Simulation summary

With r2SCAN meta-GGA, we obtain for orthorhombic W2MoGe2Si4 (Fmm2) a lattice constant a of 4.597 angstrom, a length of lattice vector b of 7.931 angstrom, a lattice parameter c of 13.78 angstrom, a density of 9.537 g/cm^3, a ⟨d_NN⟩ of 2.599 angstrom and a minimum interatomic distance of 2.578 angstrom.
Calculations on a (010) slab of orthorhombic W2Co2BP (Pmn21) (d_slab = 11.7 Å) with DFT (PBEsol) yield a vacuum work function of 5.0 eV.
Calculations on the V_N^{×} defect in B1 hafnium nitride (32-atom simulation cell, N-rich chemical potentials) with DFT (PBE) yield a ΔE_f of 3.1 eV.
Calculations on a two-dimensional (2D) nanosheet of monoclinic SnSSe (Cm) (1-layer slab) with r2SCAN+D3(BJ) (remark: doubtful) yield an electron affinity of 5.2 eV.
Calculations on the N_C^{×} defect in rhombohedral Hf2CN (R-3m) (supercell of 52 atoms) with DFT (PBEsol) yield a D(E) averaged from about 0.4 eV below to about 0.4 eV above E_F of 0.222 states/eV per atom.
Calculations on orthorhombic Cu3NbSe2S2 (Cmm2) with r2SCAN+D3(BJ)-ATM (remark: doubtful) yield a conduction-band effective mass of 1.10 m_0.
Calculations on Zn4Si3GeN8 (P1) with GLLB-SC yield a conduction-band effective mass of 0.31 m_0.
Calculations on Bi substituting for Sn (site 4 of 4) in Sn4S7Se (Pm) (1 in 8) with r2SCAN+D3(BJ) (remark: doubtful: the moment doesn't fit the electron count, so bands are partly filled on this k-mesh) yield a net spin magnetic moment per cell of 0.556 Bohr magnetons and a largest local spin magnetic moment μ_spin of 0.067 Bohr magnetons.